[transition-state theory on r2SCAN+rVV10] clean (110) facet of Mo, GaCl3 adsorbed on a full inhibitor layer of (dimethylamino)trimethylsilane (bound by SiMe3(NMe2) → SiC5H14N* + ½ H2; 2.0 per nm²), A = 1.54 nm², P = 10 Pa (remark: not checked against measurements; with estimated vibrations): log10 of the equilibrium fractional coverage by the intact molecule, ignoring reactions (250 °C) = 0.0
[r2SCAN+rVV10] H-terminated Ge(111) with one H per top-layer Ge atom, reaction Ge-H* + MoO2Cl2 → Ge-MoO2Cl* + HCl (ligand exchange on a hydrogen-ended surface), 1.25 nm² supercell: length of the new Mo-Ge bond in the product = 2.57 Å
[HSE06 hybrid DFT] InGaZnO4 in P2/m, Au_{Ga}, Ga and Zn ordered in rows, charge +1, spin 1/2, about Cs symmetry, nucleus: O with 1 Ga at 1.85 Å, 1 Au at 1.99 Å and 1 Zn at 2.04 Å, 3.42 Å from the atom with the most spin, mean of 2 alike: principal ¹⁷O hyperfine value (smallest in size) = 5.69 MHz, principal ¹⁷O hyperfine value (middle in size) = 7.61 MHz, principal ¹⁷O hyperfine value (largest in size) = -22.6 MHz, core-polarization part of the isotropic ¹⁷O hyperfine coupling = 7.21 MHz
[r2SCAN+rVV10] isolated slab with 5 metal-atom layers built from bulk ferroelectric Pca21 Hf0.5Zr0.5O2 in the (111) orientation, slab with 4 additional O per side in a 45 Å² cell forming surface peroxide, c as the polar axis, Hf planes alternating with Zr planes (remark: not checked against measurements; includes the effect of the field from its faces' net charge): excess energy per surface area (mean of both faces, relative to the crystal and free O2 at 0 K) = 2.319 J/m², energy relative to the bulk monoclinic (P21/c) phase and free O2 at 0 K = 695.7 meV per cation, energy change from the bare film (per O added as a peroxide, taking up O2, negative if favorable) = 0.465 eV
[r2SCAN+rVV10] Co(CO)3(NO) adsorbed on α-quartz SiO2(0001) with 9.7 geminal silanols per nm², coverage 0.70 per nm², intact: shortest nonbonded distance from adsorbate Co to surface O = 3.57 Å
[rev-vdW-DF2] Ti on N's site in free-standing monolayer h-BN (remark: the same atoms are lower as another defect; such values missed their lab check): transition level above valence band (+2/+1) = -1.52 eV, transition level relative to the vacuum level (+2/+1) = -7.50 eV, transition level above valence band (+1/0) = 0.85 eV, transition level relative to the vacuum level (+1/0) = -5.12 eV, transition level above valence band (0/-1) = 3.39 eV, transition level relative to the vacuum level (0/-1) = -2.59 eV
[HSE06 hybrid DFT] alpha-Al2O3, C_{Al}–N_{O}, ground-state structure at each charge state q (remark: not checked against measurements): lowest principal value of the elastic dipole (positive if it expands the crystal) (charge 0) = -4.6 eV, middle principal value of the elastic dipole (positive if it expands the crystal) (charge 0) = -1.8 eV, highest principal value of the elastic dipole (positive if it expands the crystal) (charge 0) = 10.0 eV
[ωB97X-D3(BJ)] the gas-phase ligand exchange TaI5 + Al(CH3)2Cl → TaClI4 + Al(CH3)2I: Ta-I distance (reacting bond in the first reactant) = 2.61 Å, Ta-I Mayer bond order (reacting bond in the first reactant) = 1.26, Hirshfeld charge on the Ta in the first reactant = 0.34 e, Al-Cl distance (reacting bond in the second reactant) = 2.11 Å, Al-Cl Mayer bond order (reacting bond in the second reactant) = 1.14, Hirshfeld charge on the Al in the second reactant = 0.58 e
[transition-state theory on HSE06-D3(BJ)//r2SCAN+rVV10] amorphous Si3N4 surface with 4.3 NH2 nm⁻² and 4.3 NH nm⁻², reaction [C5H7O2]* + Hf(OtBu)4 → OtBu* + [C5H7O2]Hf(OtBu)3 (Hf(OtBu)4 = tetrakis(tert-butoxo)hafnium) at a full inhibitor layer of acetylacetone (enol) (bound by Hacac + NH2* → C5H7O2* + NH3; 3.4 per nm²), A = 1.16 nm², P = 10 Pa (remark: not checked against measurements; from a constrained structure, not a true saddle; its edge-sharing tetrahedra may be unusually reactive; one patch of a glass that a learned potential made; the slab has a lower form; with estimated vibrations): log10 of the reaction probability per collision (250 °C) = -74.3
[dielectric-dependent r2SCAN hybrid on r2SCAN geometries] SiC in P6_3mc, 30° 1/3⟨1-100⟩ partial dislocation on the basal plane, 4H polytype, Burgers vector 1/3⟨1-100⟩, line along ⟨11-20⟩, glide plane (0001), core structure: shuffle set, without the glide set's core column, dipole array with cores 17 Å apart (remark: the same calculation in r2SCAN missed its lab check; the cell has little or no gap, so it may not be converged; the structures' cores lie at unlike spacings): core energy above that of the lowest structure in r2SCAN (mean of the C and Si cores) = 0.907 eV/Å
[r2SCAN+rVV10] hydroxylated monoclinic ZrO2(-111) facet bearing 4.5 bridging OH groups per square nanometer, tetrakis(dimethylamido)zirconium adsorbed, surface cell area 1.33 nm² (remark: not checked against measurements; includes a rearrangement of the surface): molecular adsorption energy (negative if bound) = -3.07 eV
[HSE06 hybrid DFT] monoclinic HfO2 in P2_1/c, C_{i}, charge -1, spin 1/2, about C1 symmetry, nucleus: O with 3 Hf at 2.03 to 2.15 Å, 2.65 Å from the atom with the most spin (remark: this charge is never the stable one): isotropic ¹⁷O hyperfine coupling a = -14.4 MHz, axial ¹⁷O hyperfine coupling b (A∥ = a + 2b) = -5.93 MHz, quadrupole coupling eQVzz/h of ¹⁷O = 1.10 MHz, field-gradient asymmetry η = 0.64, net spin on the atom (in its Voronoi cell) = 0.037 electrons, net s spin on the atom (in its PAW sphere) = 0.002 electrons
[scalar-relativistic PBE0] free pair of neutral antimony and hafnium atoms, energy: CM frame, scattering: classical, potential: repulsive part, state: lowest found (remark: not checked against measurements): momentum-transfer cross section (at 100 eV) = 5.63 Å², momentum-transfer cross section (at 300 eV) = 3.60 Å², momentum-transfer cross section (at 1000 eV) = 2.05 Å², momentum-transfer cross section (at 3000 eV) = 1.15 Å²
[RPBE//rev-vdW-DF2] AlHCl(ads) → AlCl(ads) + H(ads) on IrAl(110) with mixed Al/Ir termination (remark: this method puts whole depositions too far uphill; a bond is so stretched that an adsorbate may be little more than its pieces): reaction energy (each species adsorbed separately) = -0.13 eV
[RPBE ΔSCF on r2SCAN+rVV10 geometries] uncovered (0001) face of ruthenium, surface Ru atom (bonded to 9 Ru, and to O of the adsorbate; level with the adsorbate-free surface's top heavy atom; one of 2 alike) beside the adsorbed product of the step OMe* → H2C=O* + H* (earlier: OMe is adsorbed alone), coverage 0.99 × 10¹⁴ cm⁻² (remark: the product may have lower forms): core-level Ru 3d5/2 binding energy (from the Fermi level, calibrated to one measured line) = 279.81 eV, core-level Ru 3d5/2 binding-energy shift (relative to the substrate's own line) = -0.19 eV
[B2GP-PLYP-D3(BJ)//ωB97X-D3(BJ)] gas-phase electron-impact dissociative ionization e + GaOF → GaO⁺ + F + 2e (remark: not checked against measurements): thermochemical threshold energy at 0 K = 14.71 eV